DFT results

NaCl-type aluminium antimonide, at 0.5 GPa by BLYP+SOC (remark: doubtful: it includes the strain energy of another functional's geometry) -> H − HWZ 376.4 meV atom⁻¹
rock-salt CdS (Fm-3m), at 3 GPa by revPBE (remark: doubtful: it includes the strain energy of another functional's geometry) -> H − HWZ 68.72 meV atom⁻¹